1. Cs3GdF6 (space group I4/m): DFT-r2SCAN local magnetic moment on Gd 6.84 μB
2. AgY4SeS2 (space group P2/m): DFT-r2SCAN unscreened plasma frequency 3.22 eV, Fermi velocity v_F (rms) 3.88 ×10⁵ m/s, interconnect figure of merit ρλ 19.9 ×10⁻¹⁶ Ω m², lowest free-carrier plasma energy 2.93 eV, Drude plasma energy (maximum over directions) 3.68 eV, resistivity × MFP along the best axis 16.1 ×10⁻¹⁶ Ω m²
3. Ba3Pb(SO4)4 (space group Pm): DFT-r2SCAN calculated lowest direct bandgap including spin-orbit interaction 4.65 eV
4. ZnNb4Ge (space group P4/mcc): DFT-r2SCAN unscreened plasma frequency 3.50 eV, Fermi velocity v_F (rms) 3.74 ×10⁵ m/s, interconnect figure of merit ρλ 15.7 ×10⁻¹⁶ Ω m², lowest free-carrier plasma energy 3.19 eV, Drude plasma energy (maximum over directions) 4.03 eV, resistivity × MFP along the best axis 10.9 ×10⁻¹⁶ Ω m²
5. Bi3NaO4Br2 (space group Amm2): DFT-r2SCAN calculated E_g (direct) 3.10 eV, calculated band-gap energy (incl. SOC) 2.23 eV
6. GaCs3Ge2O7 (space group C2/c): DFT-r2SCAN calculated band gap E_g 3.95 eV
7. FeV2O10P2 (space group P21/c): r2SCAN+U G-modulus 53.0 GPa, Young's modulus 135 GPa, Poisson's ratio 0.28, density ρ 3.65 g cm⁻³, bulk modulus 93.2 GPa, universal elastic anisotropy index 0.87
8. CuHPO3·2H2O (space group P21/c): r2SCAN+rVV10 net spin moment 0.00 μB/atom